Computed values

Formula & System & Method & Remark & Common logarithm of the uptake rate on H-terminated SiGe normalized to that on SiOCH (lower limit, 150 °C) & log10 uptake rate ratio (H-terminated SiGe over SiOCH, 150 °C, upper bound) \\
\hline
Si0.5Ge0.5(100)-(2×1), with one H on each dimer atom versus methylated amorphous SiO2 (a model of SiOCH), with 2.8 Si-CH3 and 1.4 OH per nm² & initial uptake of bis(ethylcyclopentadienyl)ruthenium with no inhibitor, precursor partial pressure 10 Pa & transition-state theory on HSE06-D3(BJ)//r2SCAN+rVV10 (no better than guessing on published processes) & r2SCAN+rVV10 missed its lab check on sticking probabilities; first steps on ideal surfaces, not a film's selectivity; one patch of a glass that a learned potential made; the limits are for a further step that takes 1 s or no time; the slab may have a lower form; this approach missed its lab check on selectivity; uptake on SiOCH may be too high & -0.8 & 2.5 \\